PBEsol on HSE06 geometries gives the B(Al)-N(i) complex in aluminum nitride (AlN) (charge +2, spin 1/2, about Cs symmetry, nucleus: N with 1 N at 1.40 Å and 3 Al at 1.90 to 2.09 Å, 1.4 Å from the atom with the most spin) an isotropic ¹⁴N hyperfine coupling a of 0.39 MHz, an axial ¹⁴N hyperfine coupling b (A∥ = a + 2b) of 7.83 MHz, a quadrupole coupling eQVzz/h of ¹⁴N of 4.87 MHz and a net spin on the atom (in its Voronoi cell) of 0.149 electrons.
DFT-HSE06 gives interstitial Ru in wurtzite GaN in P63mc (charge +1, spin 1/2, about Cs symmetry, nucleus: N with 4 Ga at 1.92 to 2.03 Å and 1 Ru at 2.50 Å, 2.5 Å from the atom with the most spin) (remark: this charge is never the stable one) an isotropic ¹⁴N hyperfine coupling a of 60.8 MHz, an axial ¹⁴N hyperfine coupling b (A∥ = a + 2b) of 5.61 MHz, a net spin on the atom (in its Voronoi cell) of 0.125 electrons, a net s spin on the atom (in its PAW sphere) of 0.020 electrons and a net p spin on the atom (in its PAW sphere) of 0.077 electrons.